Simulation summary

Sr2HgSn (space group P4/mmm) (P4/mmm order with 67% unlike pairs) was studied in GAM, where its theoretical E_gap equals 0.00 eV.
C22H24O4 (space group P-1) was studied in r2SCAN+D3(BJ), where its theoretical E_gap equals 2.70 eV.
Within r2SCAN meta-GGA, Nb3GeO6 (space group P6322) (+0.8% biaxial strain in the (0001) plane) is found to have a unit cell dimension a of 5.126 Å, a c-axis length of 11.74 Å, a calculated density of 5.561 g/cc, a mean NN distance of 2.127 Å, a smallest first-neighbour distance of oxygen of 2.099 Å and a longest O bond length in the first coordination shell of 2.481 Å.
Within PBEsol0, KLuO₂ (space group P6₃/mmc, #194) (at a pressure of 20 GPa) is found to have a theoretical E_gap of 6.24 eV.
Within PET-MAD-S 1.6 (machine-learned potential), Hf4InGe (space group Cmmm) is found to have a volume of 20.6 Å³/atom.
Within OFR2, TiFeCoSi (space group F4̄3m, #216) is found to have a theoretical E_gap of 0.00 eV.
Within r2SCAN meta-GGA, MnCoF₆ (space group R3̄, #148) is found to have a total magnetic moment per atom of 0.00 μB/atom.
In₂SnI₆ (space group R3, #146) was studied in SevenNet-0+D3(BJ) (machine-learned potential), where its G_Hill equals 4.88 GPa, its modulus of elasticity (Hill average) equals 13.24 GPa, its c11 equals 24.52 GPa, its c12 equals 11.68 GPa, its c13 equals 11.41 GPa and its c33 equals 20.83 GPa.